Computed values

According to PBE, CoPt3Ni2 [P2/m] (remark: doubtful: it includes the strain energy of another functional's geometry) has a ΔHf of -0.08 eV atom⁻¹.
According to r2SCAN, GeSi2 [Imm2] has a ΔHf of 0.01 eV atom⁻¹.
At the rVV10 level, HfPtS4 [C2/m] shows a ΔHf of -1.00 eV atom⁻¹.
According to LDA, WRuIrCo [Pmmm] has a ΔHf of -0.18 eV atom⁻¹.
According to SevenNet-0 (machine-learned potential), AgAlGe2O6 [R-3] has a ΔHf of -1.72 eV atom⁻¹.
At the TPSS level, AgSbTi2O6 [R3] (remark: doubtful: it includes the strain energy of another functional's geometry) shows a ΔHf of -2.14 eV atom⁻¹.
According to r2SCAN, Ba2BiNbO6 [P4/mmm] (remark: doubtful: it includes the strain energy of another functional's geometry) has a ΔHf of -2.58 eV atom⁻¹.
According to LDA, Pb2FeNbO6 [P4/mmm] has a ΔHf of -2.10 eV atom⁻¹.
According to MACE-MPA-0 (machine-learned potential), AuO2 [Fm-3m] (remark: doubtful: it includes the strain energy of another functional's geometry) has a ΔHf of 0.27 eV atom⁻¹.
At the LDA level, Ga3PSb2 [C222] shows a ΔHf of -0.19 eV atom⁻¹.
At the PET-OMAD-S (machine-learned potential) level, Sn4C3Ge [P-4m2] shows a ΔHf of 0.69 eV atom⁻¹.
According to LDA, HfNb [R-3m] (remark: doubtful: it includes the strain energy of another functional's geometry) has a ΔHf of 0.26 eV atom⁻¹.